DFT results

We ran r2SCAN+rVV10 on CdBe4Te5 (space group I-4) and found that its calculated minimum direct band gap is 2.90 eV. We ran r2SCAN+rVV10 on monoclinic CdGeI₄ (space group #12) and found that its bulk elastic modulus is 18 GPa. When tetragonal Sr₂Cu₂CoO₂S₂ (space group #139) is calculated with DFT-r2SCAN, the formation energy from the elements is -1.56 eV/atom. When orthorhombic WRu₂ (space group #63) is calculated with DFT-r2SCAN, the ρ is 14.95 g/cm3, the energy above the convex hull of competing phases is 102 meV atom⁻¹, the atomization energy per atom is 6.79 eV/atom and the density of states at the Fermi level is 0.94 per eV per atom. When the (191) surface of Cu5Ge2 (space group Cmcm) is calculated with DFT-r2SCAN, the workfunction is 4.54 eV. We ran DFT-r2SCAN on monoclinic Zn₂Sn₂BiP₃ (space group #5) and found that its high-frequency dielectric constant ε∞ (r2SCAN) is 14.05. We ran DFT-r2SCAN on monoclinic Zn₂Ge₂As₃P (space group #5) and found that its ρ is 5.06 g/cm3, its energy above the convex hull of competing phases is 3 meV atom⁻¹ and its atomization energy per atom is 3.08 eV/atom. When As replacing Se (AsSe) in monoclinic Ag₂Ga₂SeS₃ (space group #5) is calculated with r2SCAN, against HSE06's band edges, the donor level below the CBM is 1.81 eV, the acceptor level above the VBM is 1.06 eV and the deepest defect level measured from the nearest band edge is 0.97 eV.